Calculated properties

* orthorhombic AlPt2Y6 [No. 71]: DFT-r2SCAN ρλ figure of merit along the worst transport axis 41.9 ×10⁻¹⁶ Ω m²
* rhombohedral ZnPt2Pa [No. 166]: DFT-r2SCAN ratio of absorption cross-section to particle volume for a small sphere suspended in water at wavelengths of 400 to 700 nm 13 μm²/μm³, ratio of absorption cross-section to particle volume for a small sphere suspended in water at wavelengths of 700 to 1350 nm 4.8 μm²/μm³
* Os2Hf Laves phase: DFT-r2SCAN ratio of absorption cross-section to particle volume for a small sphere suspended in water at wavelengths of 400 to 700 nm 11 μm²/μm³, ratio of absorption cross-section to particle volume for a small sphere suspended in water at wavelengths of 700 to 1350 nm 3.3 μm²/μm³
* Sc4SeS3 [Cmmm]: DFT-r2SCAN V_zz(Se) -1.46 ×10²¹ V/m², η_Q(Se) 0.87
* Na3BaYb2BiSb2 [Amm2]: r2SCAN+rVV10 magnitude of e²qQ/h at the Bi site 225 MHz, max. NQR freq. (Bi) 37.4 MHz, V_zz(Sb) -3.08 ×10²¹ V/m², η_Q(Sb) 0.17, magnitude of e²qQ/h at the Sb site 40.5 MHz, max. NQR freq. (Sb) 12.1 MHz
* orthorhombic Ag3LaBa [No. 63]: DFT-r2SCAN local magnetic moment on La 0.15 μ_B
* tetragonal ordered La2Mg0.5Zn2.5 [No. 123]: DFT-r2SCAN reflectance at 450 nm 65 %, reflectance at 550 nm 68 %, reflectance at 633 nm 68 %, reflectance at 650 nm 68 %
* tetragonal Au2Sr5O8 [No. 139]: DFT-r2SCAN effective mass of electrons 0.60 m_e
* triclinic V6O5F19 [No. 1]: r2SCAN+U+rVV10 shifted to the HSE06 gap n (λ = 589 nm, E at 38° to a) 1.84, 589 nm refractive index for polarization 4° off the c-axis 1.88, n (λ = 589 nm, E at 39° to b) 1.93
* monoclinic HfCdNa2O4 [No. 10]: DFT-r2SCAN ΔH_f -2.40 eV per atom
* hexagonal In3AgRh2La3 [No. 189]: DFT-r2SCAN ρλ figure of merit along the worst transport axis 33.6 ×10⁻¹⁶ Ω m²
* monoclinic CrAgBaTe3 [No. 11]: r2SCAN+rVV10 shortest Cr–Te distance 2.72 Å, shortest Ag–Te distance 2.80 Å, shortest Ba–Te distance 3.47 Å
* monoclinic ordered NiGe0.25Si0.75 [No. 6]: DFT-r2SCAN reflectance at 450 nm 48 %, reflectance at 550 nm 53 %, reflectance at 633 nm 51 %, reflectance at 650 nm 50 %
* triclinic Ag5AsSe4 [No. 1]: r2SCAN+rVV10 bulk modulus B_0 34 GPa
* tetragonal CrSrSi4O10 [No. 130]: r2SCAN+U average spin moment m_s per Cr site including the moments it induces 4 μ_B
* cubic PtScAs [No. 216]: DFT-r2SCAN As 4p orbital occupancy per atom 3.9, centroid of the occupied As 4p PDOS (E_F = 0) -4.02 eV